Simulation summary

Q: What does DFT (PBEsol) give for a N$_{\mathrm{i}}^{×}$ center in cubic Hf$_{4}$BN$_{3}$ (Pm$\bar{3}$m) (32 atoms per supercell, pure elements as reference)?
A: The E$_{form}$ is 1.81 eV.

Q: What does MACE-MPA-0 (machine-learned potential) give for tetragonal Mn-Co-Zn compound Mn$_{2}$CoZn (P4mm) (remark: without LO-TO splitting)?
A: The top zone-centre optical mode is 194 cm-1.